| compound | symmetry | system | theory | remark | result |
|---|---|---|---|---|---|
| GeGa2Te4 | R-3m | - | r2SCAN+rVV10 | - | DOS within ~0.2 eV of EF 0.313 states/eV per atom |
| Pt7Te | Fm-3m | - | hybrid DFT (HSE06) | - | DOS within ~0.2 eV of EF 0.995 states/eV per atom |
| PdRh2Zr | P4/mmm | on the lattice of TiRh2Pd | r2SCAN-L | - | DOS within ~0.2 eV of EF 0.889 states/eV per atom; avg. Fermi velocity vF 3.922 10⁵ m/s |
| InPdPtSc | F-43m | -2.4% biaxial strain in the (111) plane | WC | - | DOS within ~0.2 eV of EF 0.471 states/eV per atom; avg. Fermi velocity vF 6.609 10⁵ m/s |
| GaAlNSb | Pmn21 | - | vdW-DF3-opt2 | - | DOS within ~0.2 eV of EF 0.287 states/eV per atom |
| Cu2SnTe3 | Imm2 | at 4.5 GPa | DFT (r2SCAN) | - | DOS within ~0.2 eV of EF 0.068 states/eV per atom |
| InZnBa2 | Fm-3m | - | DFT (PBEsol) | - | DOS within ~0.2 eV of EF 0.711 states/eV per atom; avg. Fermi velocity vF 5.066 10⁵ m/s |
| Zn2AgMg | I4/mmm | - | DFT-LDA | - | DOS within ~0.2 eV of EF 0.228 states/eV per atom; avg. Fermi velocity vF 10.89 10⁵ m/s |
| Co4TiSc | F-43m | on the lattice of ScHfCo4 | DFT (r2SCAN) | doubtful | DOS within ~0.2 eV of EF 0.868 states/eV per atom; spin polarization ratio near the Fermi energy -30.29 %; largest local spin magnetic moment μ_spin 1.512 μB |
| L12 AgCu3 | Pm-3m | - | DFT-LDA | doubtful | DOS within ~0.2 eV of EF 0.322 states/eV per atom; avg. Fermi velocity vF 8.868 10⁵ m/s |
| CdSnAsSb | R3m | +3% uniaxial strain along [0001] | DFT (PBEsol) | - | DOS within ~0.2 eV of EF 0.099 states/eV per atom; energy difference ΔE with respect to the unstrained lattice 5.416 meV atom⁻¹; uniaxial stress (tension positive) 1.843 GPa |
| HfSi | Cmcm | - | DFT (PBEsol) | - | DOS within ~0.2 eV of EF 0.256 states/eV per atom; avg. Fermi velocity vF 5.388 10⁵ m/s; shear modulus (VRH average) 98.69 GPa; VRH-averaged elastic modulus E 246.3 GPa; Poisson's ratio (Hill) 0.248; longitudinal sound velocity vl (polycrystalline) 5.344 km s⁻¹ |
| WTiTa | Imma | - | hybrid DFT (HSE06) | - | DOS within ~0.2 eV of EF 0.779 states/eV per atom |
| Cu2Te2S | C2/m | on the lattice of Ag2Te2S | DFT-LDA | doubtful: a control may not isolate what it is meant to, or may not be quite as described | DOS within ~0.2 eV of EF 0.506 states/eV per atom |
| CSi7 | R3 | - | DFT (r2SCAN) | doubtful: the cells may differ in a second way, such as a distortion that only some of them made, so their differences needn't come from the stated change | DOS within ~0.2 eV of EF 0.132 states/eV per atom |
| Ni3Nb2Mg | P4/mmm | on the lattice of MgNb2Ir3 | r2SCAN+rVV10 | - | DOS within ~0.2 eV of EF 1.066 states/eV per atom |